First-principles data

According to r²SCAN molecular dynamics, a recoiling Ga atom in GaN (P6$_{3}$mc) (WZ, 4 bonds to N, 192-atom cell, 0 K, knock-on ≈3° off [10$\bar{1}$0], 59° from head-on with a bonded atom, impact parameter b = 0.6 Å to N 3.7 Å ahead) has a max. KE of any other atom (E$_{PKA}$ = 35.7 eV) of 4.9 eV, a max. KE of any other atom (E$_{PKA}$ = 42.8 eV) of 5.5 eV, a max. KE of any other atom (E$_{PKA}$ = 46.9 eV) of 6.4 eV and a max. KE of any other atom (E$_{PKA}$ = 51.4 eV) of 7.6 eV. According to r²SCAN molecular dynamics, a recoiling Ga atom in GaSb (F$\bar{4}$3m) (struck atom coordinated to 4 Sb, 144 atoms per cell, 0 K, momentum transfer along [0.34 0.92 -1], 49° off the direction to a bonded atom, Ga lying 4.2 Å downrange at a lateral offset of 1.1 Å) has a max. KE of any other atom (E$_{PKA}$ = 5.76 eV) of 1.3 eV, a max. KE of any other atom (E$_{PKA}$ = 6.31 eV) of 1.1 eV and a max. KE of any other atom (E$_{PKA}$ = 6.91 eV) of 0.6 eV. At the r²SCAN molecular dynamics level, a recoiling S atom in WS$_{2}$ (2H polytype, bonded to 3 W, 150-atom supercell at 0 K, r2SCAN+rVV10 lattice, recoil along [-0.11 -0.89 1 -0.55], 104° off a bond direction, passing 1.1 Å from the S atom 4.7 Å ahead) shows a max. KE of any other atom (E$_{PKA}$ = 6.91 eV) of 1.2 eV, a max. KE of any other atom (E$_{PKA}$ = 8.29 eV) of 1.3 eV, a max. KE of any other atom (E$_{PKA}$ = 9.95 eV) of 0.7 eV, a max. KE of any other atom (E$_{PKA}$ = 11.9 eV) of 1.0 eV, a max. KE of any other atom (E$_{PKA}$ = 14.3 eV) of 0.8 eV and a max. KE of any other atom (E$_{PKA}$ = 15.7 eV) of 2.1 eV.